First-principles data

Within r2SCAN, O at the coincidence interface of Cu(111) with O-terminated α-Al2O3(0001) (solute at its lowest-energy site, one per 0.72 nm², with Al₂O₃ strained -4.2% and -4.2% to fit a 13:4 surface-cell match at 13.9° rotation) (remark: an idealized interface, with no sites tried inside the Al2O3; the host has moments that may be an artifact) is found to have a shortest O-Cu distance from the solute of 2.02 Å, a Bader charge of the O solute of -1.12 e, a Hirshfeld magnetic moment of the O solute of 0.12 μB and a Voronoi volume of the O solute of 8.6 Å³.